Q: What does rSCAN give for monoclinic Ta₃Nb₃S₄O₄ (Pm, #6) (remark: doubtful: it includes the strain energy of another functional's geometry)?
A: The energy of mixing from Nb3S2O2 and Ta3S2O2 in the Pm structure is 4.895 meV/atom.